## amorphous SiO2 surface with an OH density of 4.1 nm⁻², reaction O-H* + Mo(C6H6)2 → O-Mo(C6H6)(C6H6·H)* at a full inhibitor layer of (dimethylamino)trimethylsilane (bound by SiMe3(NMe2) + H* → SiC3H9* + C2H7N; 2.8 per nm²), less one molecule per cell,, 1.45 nm² supercell
ωB97M-V//r²SCAN+rVV10 results
remark: not checked against measurements; a structure isn't fully relaxed; one patch of a glass that a learned potential made; the slab has a lower form
transition-state energy (relative to the separated reactants): 1.80 eV
shift of the transition-state energy by the inhibitor (inhibited less uninhibited surface, each at its best site): 1.72 eV
reaction energy (from the separated reactants to the adsorbed products): -0.03 eV

## amorphous Si3N4 surface with 4.3 NH2 nm⁻² and 4.3 NH nm⁻², reaction Ru(dmbd)(CO)3 → Ru(dmbd)(CO)2* + CO (Ru(dmbd)(CO)3 = tricarbonyl(2,3-dimethylbutadiene)ruthenium) at a full inhibitor layer of acetylacetone (enol) (bound by Hacac + NH2* → C5H7O2* + NH3; 3.4 per nm²), less one molecule per cell,, 1.16 nm² supercell
ωB97M-V//r²SCAN+rVV10 results
remark: not checked against measurements; a higher saddle may lie on the way; a spectator ligand has slipped on or left its metal; from a constrained structure, not a true saddle; its edge-sharing tetrahedra may be unusually reactive; one patch of a glass that a learned potential made; the constraint may raise the top; the slab has a lower form; the true top may be higher
transition-state energy (relative to the separated reactants): 2.70 eV
activation barrier (from the adsorbed state): 3.56 eV
shift of the transition-state energy by the inhibitor (inhibited less uninhibited surface, each at its best site): 1.45 eV